DFT results

| Formula | Symmetry | Method | Remark | Result |
|---|---|---|---|---|
| inverse spinel nickel aluminum oxide | No. 74 | r2SCAN+U | has imaginary modes | maximum imaginary frequency in the phonon spectrum (given as negative) -125 cm⁻¹; maximum phonon frequency 818 cm⁻¹; maximum ω_LO(Γ) 810 cm⁻¹ |
| tricalcium divanadate (Ca₃V₂O₈) | No. 12 | r2SCAN meta-GGA | has imaginary modes | maximum imaginary frequency in the phonon spectrum (given as negative) -80 cm⁻¹; maximum phonon frequency 1011 cm⁻¹; maximum ω_LO(Γ) 1011 cm⁻¹ |
| Ca3Ti2O7 | Imm2 | r2SCAN meta-GGA | has imaginary modes | maximum imaginary frequency in the phonon spectrum (given as negative) -151 cm⁻¹; maximum phonon frequency 879 cm⁻¹; maximum ω_LO(Γ) 825 cm⁻¹ |
| AgBS₂ | No. 15 | r2SCAN+rVV10 | has imaginary modes | maximum imaginary frequency in the phonon spectrum (given as negative) -13 cm⁻¹; maximum phonon frequency 797 cm⁻¹ |
| tetragonal dimanganese boride | No. 140 | r2SCAN meta-GGA | has imaginary modes | maximum imaginary frequency in the phonon spectrum (given as negative) -67 cm⁻¹; maximum phonon frequency 620 cm⁻¹ |
| β-zinc pyrovanadate | - | r2SCAN meta-GGA | has imaginary modes | maximum imaginary frequency in the phonon spectrum (given as negative) -75 cm⁻¹; maximum phonon frequency 1009 cm⁻¹; maximum ω_LO(Γ) 1009 cm⁻¹ |
| CaCuBi | P63/mmc | r2SCAN+rVV10 | has imaginary modes | maximum imaginary frequency in the phonon spectrum (given as negative) -23 cm⁻¹ |
| strontium hafnium oxide (SrHfO₃) | No. 127 | r2SCAN meta-GGA | has imaginary modes | maximum imaginary frequency in the phonon spectrum (given as negative) -105 cm⁻¹; maximum phonon frequency 832 cm⁻¹ |
| Sb4O5F2 | P21/c | r2SCAN+rVV10 | has imaginary modes | maximum imaginary frequency in the phonon spectrum (given as negative) -96 cm⁻¹; maximum phonon frequency 919 cm⁻¹; maximum ω_LO(Γ) 919 cm⁻¹ |
| MgMoF5 | C2/c | r2SCAN+U | has imaginary modes | maximum imaginary frequency in the phonon spectrum (given as negative) -68 cm⁻¹; maximum phonon frequency 706 cm⁻¹; maximum ω_LO(Γ) 706 cm⁻¹ |
| Ba3Zn2(BO3)3F | Pnma | r2SCAN meta-GGA | has imaginary modes | maximum imaginary frequency in the phonon spectrum (given as negative) -19 cm⁻¹; maximum phonon frequency 1375 cm⁻¹; maximum ω_LO(Γ) 1375 cm⁻¹ |
| cadmium hexafluorozirconate (CdZrF₆) | No. 225 | r2SCAN meta-GGA | has imaginary modes | maximum imaginary frequency in the phonon spectrum (given as negative) -19 cm⁻¹; maximum phonon frequency 645 cm⁻¹ |
| SrLaCuSeS₂ | No. 63 | r2SCAN+rVV10 | has imaginary modes | maximum imaginary frequency in the phonon spectrum (given as negative) -31 cm⁻¹; maximum phonon frequency 295 cm⁻¹; maximum ω_LO(Γ) 295 cm⁻¹ |
| pyrochlore Hg₂Nb₂O₇ | - | r2SCAN meta-GGA | has imaginary modes | maximum imaginary frequency in the phonon spectrum (given as negative) -108 cm⁻¹; maximum phonon frequency 884 cm⁻¹ |
| CaThBr₆ | No. 51 | r2SCAN+rVV10 | has imaginary modes | maximum imaginary frequency in the phonon spectrum (given as negative) -19 cm⁻¹; maximum phonon frequency 213 cm⁻¹; maximum ω_LO(Γ) 213 cm⁻¹ |
| Sr₂ZnMoN₄ | No. 59 | r2SCAN meta-GGA | has imaginary modes | maximum imaginary frequency in the phonon spectrum (given as negative) -42 cm⁻¹; maximum phonon frequency 938 cm⁻¹; maximum ω_LO(Γ) 938 cm⁻¹ |
| SrAg₆F₈ | No. 148 | r2SCAN meta-GGA | has imaginary modes | maximum imaginary frequency in the phonon spectrum (given as negative) -13 cm⁻¹; maximum phonon frequency 374 cm⁻¹ |
| LaMoO4 | I41/a | r2SCAN+U | has imaginary modes | maximum imaginary frequency in the phonon spectrum (given as negative) -28 cm⁻¹; maximum phonon frequency 818 cm⁻¹ |
| tungstic oxide (WO₃) | No. 204 | r2SCAN meta-GGA | has imaginary modes | maximum imaginary frequency in the phonon spectrum (given as negative) -284 cm⁻¹; maximum phonon frequency 1064 cm⁻¹ |
| Ba2CaF8 | C2/m | r2SCAN meta-GGA | has imaginary modes | maximum imaginary frequency in the phonon spectrum (given as negative) -128 cm⁻¹ |
| SrAg₂ScF₈ | No. 2 | r2SCAN meta-GGA | has imaginary modes | maximum imaginary frequency in the phonon spectrum (given as negative) -108 cm⁻¹ |
| Gd3Bi2O8 | Cm | r2SCAN meta-GGA | has imaginary modes | maximum imaginary frequency in the phonon spectrum (given as negative) -422 cm⁻¹ |
| Ag3RhF6 | C2/m | r2SCAN meta-GGA | has imaginary modes | maximum imaginary frequency in the phonon spectrum (given as negative) -49 cm⁻¹; maximum phonon frequency 553 cm⁻¹; maximum ω_LO(Γ) 553 cm⁻¹ |
| La₃Mg₂Sb₃O₁₄ | No. 166 | r2SCAN meta-GGA | has imaginary modes | maximum imaginary frequency in the phonon spectrum (given as negative) -148 cm⁻¹; maximum phonon frequency 771 cm⁻¹ |